Simulation summary

SiTe2 (space group P-3m1) (on the lattice of VTe2) was studied in PBE+D3(BJ), where its N(E_F) equals 0.444 states/eV per atom and its average Fermi velocity equals 7.490 10⁵ m/s.
Within GGA-PBEsol, Cd3S2Se (space group P-3m1) is found to have a N(E_F) of 0.107 states/eV per atom.
Within DFT-LDA, Ge3C (space group R3m) (external pressure of 12 GPa) is found to have a N(E_F) of 0.181 states/eV per atom and an average Fermi velocity of 6.374 10⁵ m/s.
Cu was studied in GGA-PBEsol, where its N(E_F) equals 0.300 states/eV per atom and its average Fermi velocity equals 10.87 10⁵ m/s.
Within GGA-PBE, Nb2CaBaO6 (space group P4/mmm) is found to have a N(E_F) of 0.270 states/eV per atom.
NbLaC2 (space group R-3m) was studied in LDA+U, where its N(E_F) equals 0.262 states/eV per atom and its average Fermi velocity equals 4.395 10⁵ m/s.
B3 HfN was studied in r2SCAN meta-GGA, where its N(E_F) equals 0.296 states/eV per atom and its total-energy difference E − E_P63/mmc equals 240.2 meV/atom.
Within rev-vdW-DF2, Pb2ZnH6 (space group I4/mmm) is found to have a N(E_F) of 0.147 states/eV per atom.
HgSiN2 (space group P-6m2) was studied in PBE+D3(BJ), where its N(E_F) equals 0.463 states/eV per atom and its average Fermi velocity equals 4.017 10⁵ m/s.
Within vdW-DF-C09, ZrCs2F4I2 (space group P4/mmm) (at the lattice parameters of Cs2ZrF4Br2) is found to have a N(E_F) of 0.436 states/eV per atom.
Within PBE+D3(BJ), ZrSn2Te3S2Se (space group P3m1) is found to have a N(E_F) of 0.272 states/eV per atom.
Within WC, Ti3Zn (space group Pm-3m) (on the lattice of Ti3Ag) is found to have a N(E_F) of 1.065 states/eV per atom and an average Fermi velocity of 1.815 10⁵ m/s.
Within rVV10, ReVTe4 (space group P-6m2) (external pressure of 3 GPa) (remark: doubtful) is found to have a N(E_F) of 0.762 states/eV per atom.
NiFeMn2 (space group P4/mmm) was studied in GGA-PBE, where its N(E_F) equals 0.930 states/eV per atom, its average Fermi velocity equals 2.463 10⁵ m/s, its spin polarization P close to the Fermi level equals 25.82 % and its highest spin moment of any atom equals 2.852 Bohr magnetons.
Within r2SCAN+rVV10, PtHfTe4 (space group P2/m) is found to have a N(E_F) of 0.276 states/eV per atom.
α-Fe was studied in GGA-PBEsol, where its N(E_F) equals 0.941 states/eV per atom, its average Fermi velocity equals 4.204 10⁵ m/s, its spin polarization P close to the Fermi level equals 46.46 %, its shear modulus (VRH average) equals 102.2 GPa, its Young's modulus (Voigt–Reuss–Hill average) equals 264.8 GPa and its elastic modulus C11 equals 316.6 GPa. Experimentally, it has a shear modulus of 82 GPa (α, 293 K), a Young's modulus of 211.4 GPa (bcc) and a C11 of 237 GPa (bcc, 250 K).
Within WC, Mn2GdSb2 (space group P-3m1) is found to have a N(E_F) of 1.781 states/eV per atom, a spin polarization P close to the Fermi level of -74.75 % and a highest spin moment of any atom of 6.950 Bohr magnetons.
Mn2AsBr (space group P3m1) (at the lattice parameters of Mn2PBr) was studied in TPSS, where its N(E_F) equals 0.416 states/eV per atom, its average Fermi velocity equals 1.593 10⁵ m/s and its highest spin moment of any atom equals 3.674 Bohr magnetons.
Ag2Ga (space group P-62m) was studied in SCAN, where its N(E_F) equals 0.281 states/eV per atom.
PtNiGeSi (space group Pm) was studied in BLYP, where its N(E_F) equals 0.316 states/eV per atom.
Ta2VC3 (space group P-3m1) was studied in GGA-PBE (remark: doubtful), where its N(E_F) equals 0.395 states/eV per atom.
TiTa3C4 (space group Pmmm) (on the lattice of ZrTa3C4) was studied in optB86b-vdW (remark: doubtful: the k-mesh, or the interpolation on it, may be too coarse), where its N(E_F) equals 0.386 states/eV per atom.
Pb2TiVSe6 (space group Pmm2) was studied in r2SCAN meta-GGA, where its N(E_F) equals 0.126 states/eV per atom, its spin polarization P close to the Fermi level equals 51.02 % and its highest spin moment of any atom equals 1.126 Bohr magnetons.
Within GGA-PBEsol, SnGe (space group P63mc) is found to have a N(E_F) of 0.026 states/eV per atom, a shear modulus (VRH average) of 31.90 GPa, a Young's modulus (Voigt–Reuss–Hill average) of 79.73 GPa, an elastic modulus C11 of 100.0 GPa, an elastic modulus C12 of 34.83 GPa and an elastic modulus C13 of 22.73 GPa.
InTiLa2O6 (space group P4/mmm) was studied in LAK, where its N(E_F) equals 0.377 states/eV per atom.
Within GGA-PBE, NiPtSi2 (space group Pmc2_1) (uniaxially strained by +2% along [010]) is found to have a N(E_F) of 0.285 states/eV per atom, a strain energy per atom of 2.753 meV/atom and an axial stress under uniaxial loading (tensile positive) of 3.085 GPa.
PdCoFe2 (space group P4/mmm) was studied in GGA-PBEsol (remark: doubtful), where its N(E_F) equals 0.704 states/eV per atom.
Mo3W2N5 (space group P-6m2) was studied in GGA-PBE (remark: doubtful), where its N(E_F) equals 0.608 states/eV per atom.
Within GGA-PBE, diamond cubic Sn is found to have a N(E_F) of 0.070 states/eV per atom.
Within GGA-PBEsol, TaTi (space group Cmmm) (uniaxially strained by -0.8% along [100]) is found to have a N(E_F) of 1.708 states/eV per atom, an average Fermi velocity of 3.728 10⁵ m/s, a strain energy per atom of 0.228 meV/atom and an axial stress under uniaxial loading (tensile positive) of -0.724 GPa.
TaWGe2Si2 (space group Cm) was studied in GGA-PBE, where its N(E_F) equals 0.256 states/eV per atom.
beta-Ti was studied in GGA-PBE, where its N(E_F) equals 2.211 states/eV per atom and its average Fermi velocity equals 2.981 10⁵ m/s.